Calculated properties

Hf3Ti2In in Cmmm, (010) surface, 6.6 Å film; r2SCAN meta-GGA; surface energy 2.2 J/m2
tetragonal AgZnVO4 in I-4, No. 82, (100) surface plane, 5.1 Å thick film; HISS (remark: doubtful: it includes the strain energy of another functional's geometry); surface energy 0.5 J/m2
tetragonal SrB2C2 in P4/mbm, No. 127, (100) surface plane, 13.5 Å thick film; r2SCAN+D3(BJ)-ATM+SOC (remark: doubtful: it includes the strain energy of another functional's geometry); surface energy 2.0 J/m2
Ag2CrO2 in P-3m1, (10-10) surface, 7.6 Å film; CHGNet 0.3.0 (machine-learned potential); surface energy 0.7 J/m2
triclinic copper(II) tantalate in P-1, No. 2, (100) surface plane, 14.6 Å thick film; LDA+U (remark: not the ground state; doubtful: it includes the strain energy of another functional's geometry); surface energy 1.1 J/m2
monoclinic silver(I) sulfite in P21/c, No. 14, (001) surface plane, 14.1 Å thick film; r2SCAN+D4; surface energy 0.5 J/m2
tetragonal Cs2PdHgCl6 in I4/mmm, No. 139, (100) surface plane, 11.1 Å thick film; PET-OMAD-S+D3(BJ) (machine-learned potential); surface energy 0.3 J/m2
rhombohedral AgCrTe2 in R-3m, No. 166, (11-20) surface plane, 3.9 Å thick film; HSE06 hybrid DFT (remark: doubtful: it includes the strain energy of another functional's geometry); surface energy 0.4 J/m2